Computed values

| formula | symmetry | system | functional | remark | result |
|---|---|---|---|---|---|
| SiC (silicon carbide) | Cmmm, no. 65 | under biaxial strain of -0.8% in the (001) plane | GFN1-xTB (tight binding) | - | E(ε) − E(0) 1.477 meV per atom; half-trace of the in-plane stress tensor (compression negative) -1.954 GPa |
| Hg2Zn3Se4Te | R3m, no. 160 | under biaxial strain of +0.5% in the (0001) plane | Stillinger-Weber (force field) | - | E(ε) − E(0) 0.464 meV per atom; half-trace of the in-plane stress tensor (compression negative) 0.578 GPa |
| Mg4SSe3 | Pm-3m | -1.6% uniaxial strain along [110] | BLYP | - | E(ε) − E(0) 1.887 meV per atom; uniaxial stress σ (positive in tension) -1.753 GPa |
| TiGeO4 | I-4m2, no. 119 | -3% biaxial strain parallel to (001), zero out-of-plane strain | PET-OMat-S (machine-learned potential) | - | E(ε) − E(0) 30.03 meV per atom; half-trace of the in-plane stress tensor (compression negative) -15.26 GPa |
| ordered Sc0.5Ga0.5N | Cm, no. 8 | ε_[010] = +1%, uniaxial | PET-OMAD-S (machine-learned potential) | - | E(ε) − E(0) 0.686 meV per atom; uniaxial stress σ (positive in tension) 1.770 GPa |
| Ti2Ge5C7 | R3m, no. 160 | under biaxial strain of +2.4% in the (0001) plane | PBEsol | - | E(ε) − E(0) 17.00 meV per atom; half-trace of the in-plane stress tensor (compression negative) 8.898 GPa |
| ZrRhBi | F-43m | -2% biaxial strain in the (001) plane | optB88-vdW | - | E(ε) − E(0) 11.67 meV per atom; half-trace of the in-plane stress tensor (compression negative) -4.253 GPa |
| Zn2Si2PAs3 | C2, no. 5 | under biaxial strain of +3% in the (001) plane | LDA | - | E(ε) − E(0) 16.93 meV per atom; half-trace of the in-plane stress tensor (compression negative) 4.435 GPa |
| Ga2Te5 (digallium pentatelluride) | I4/m, no. 87 | under biaxial strain of +1.2% in the (001) plane | PET-MAD-S 1.6 (machine-learned potential) | - | E(ε) − E(0) 0.973 meV per atom; half-trace of the in-plane stress tensor (compression negative) 0.380 GPa |
| stannite Cu2HgSnSe4 | I-42m, no. 121 | ε_[110] = +1.5%, uniaxial | N12 | - | E(ε) − E(0) 0.949 meV per atom; uniaxial stress σ (positive in tension) 0.909 GPa |
| ScGaAl2N4 | P-42m, no. 111 | under biaxial strain of +1% in the (001) plane | r²SCAN+rVV10 | - | E(ε) − E(0) 1.436 meV per atom; half-trace of the in-plane stress tensor (compression negative) 2.054 GPa |
| AgCuHgSnS4 | I-4 | +1.5% biaxial strain in the (100) plane | PBEsol | - | E(ε) − E(0) 1.654 meV per atom; half-trace of the in-plane stress tensor (compression negative) 0.804 GPa |
| InSiTe3 | P-31m, no. 162 | +2.4% biaxial strain parallel to (0001), zero out-of-plane strain | LDA | - | E(ε) − E(0) 10.72 meV per atom; half-trace of the in-plane stress tensor (compression negative) 2.330 GPa |
| ZrS3 | P21/m | +0.75% uniaxial strain along [100] | GFN1-xTB (tight binding) | doubtful: it relaxed to a cell whose proportions differ from the given one's by over 8% | E(ε) − E(0) 0.317 meV per atom; uniaxial stress σ (positive in tension) 0.699 GPa |
| CsAgPo | P4/nmm | +3% biaxial strain in the (001) plane, other dimensions held | PBEsol | - | E(ε) − E(0) 7.865 meV per atom; half-trace of the in-plane stress tensor (compression negative) 1.109 GPa |
| rocksalt lead(II) selenide | Fm-3m, no. 225 | under biaxial strain of -1.2% in the (110) plane | LDA | - | E(ε) − E(0) 2.792 meV per atom; half-trace of the in-plane stress tensor (compression negative) -1.376 GPa |
| Ga3AlAs2Sb2 | P3m1 | -1% biaxial strain in the (11-20) plane | PBEsol | - | E(ε) − E(0) 1.808 meV per atom; half-trace of the in-plane stress tensor (compression negative) -1.174 GPa |
| Ca2Al2Se5 | P-3m1, no. 164 | under biaxial strain of +1% in the (0001) plane | r²SCAN+D3(BJ) | - | E(ε) − E(0) 1.631 meV per atom; half-trace of the in-plane stress tensor (compression negative) 1.001 GPa |
| MgCN2 (magnesium cyanamide) | R-3m, no. 166 | +2% biaxial strain parallel to (11-20), zero out-of-plane strain | optB86b-vdW | - | E(ε) − E(0) 8.241 meV per atom; half-trace of the in-plane stress tensor (compression negative) 6.017 GPa |
| LaCu4In | F-43m, no. 216 | under biaxial strain of +1% in the (001) plane | PET-OMat-S (machine-learned potential) | - | E(ε) − E(0) 1.115 meV per atom; half-trace of the in-plane stress tensor (compression negative) 1.039 GPa |
| ZrTiS6 | Pm | +5.4% shear strain between [010] and [001] | r²SCAN+D3(BJ)-ATM | - | E(ε) − E(0) 3.250 meV per atom; τ 0.936 GPa |
| TeSe3O8 | Ama2, no. 40 | ε_[010] = -1%, uniaxial | PET-OMat-S+D3(BJ) (machine-learned potential) | - | E(ε) − E(0) 0.141 meV per atom; uniaxial stress σ (positive in tension) -0.294 GPa |
| ordered Hg0.75Zn0.25Te | Pm, no. 6 | ε_[100] = -2.4%, uniaxial | r2SCAN | - | E(ε) − E(0) 3.760 meV per atom; uniaxial stress σ (positive in tension) -1.486 GPa |
| ordered Mg0.5Zn0.5O | P-6m2, no. 187 | under biaxial strain of +1% in the (10-10) plane | rigid-ion Morse (force field) | - | E(ε) − E(0) 1.014 meV per atom; half-trace of the in-plane stress tensor (compression negative) 1.454 GPa |
| B-tantalum(V) oxide | - | -1.5% biaxial strain parallel to (001), zero out-of-plane strain | r2SCAN | - | E(ε) − E(0) 6.466 meV per atom; half-trace of the in-plane stress tensor (compression negative) -5.932 GPa |
| HfPtSe3Te | P3m1, no. 156 | under biaxial strain of +0.75% in the (0001) plane | HSE06+D3(BJ) | - | E(ε) − E(0) 1.306 meV per atom; half-trace of the in-plane stress tensor (compression negative) 1.198 GPa |
| stannite Cu2ZnGeTe4 | - | ε_[100] = +1.5%, uniaxial | PET-MAD-S 1.6 (machine-learned potential) | - | E(ε) − E(0) 0.754 meV per atom; uniaxial stress σ (positive in tension) 0.601 GPa |
| ordered Ba0.75Ca0.25Te | Cmmm, no. 65 | under biaxial strain of +2% in the (001) plane | PET-MAD-S 1.6+D3(BJ) (machine-learned potential) | - | E(ε) − E(0) 6.336 meV per atom; half-trace of the in-plane stress tensor (compression negative) 1.206 GPa |
| 1T-vanadium ditelluride | P-3m1, no. 164 | -4.5% biaxial strain parallel to (0001), zero out-of-plane strain | LDA | doubtful | E(ε) − E(0) 50.68 meV per atom; half-trace of the in-plane stress tensor (compression negative) -8.504 GPa |
| MgCd2S3 | P3m1 | -2% biaxial strain in the (0001) plane | LDA | - | E(ε) − E(0) 5.865 meV per atom; half-trace of the in-plane stress tensor (compression negative) -2.038 GPa |
| CsKBe2Br6 | Cm, no. 8 | under biaxial strain of +0.75% in the (100) plane | PBEsol+D3(BJ) | - | E(ε) − E(0) 0.477 meV per atom; half-trace of the in-plane stress tensor (compression negative) 0.372 GPa |
| B1 titanium monocarbide | - | ε_[110] = +0.5%, uniaxial | PET-OMat-S (machine-learned potential) | - | E(ε) − E(0) 0.295 meV per atom; uniaxial stress σ (positive in tension) 1.863 GPa |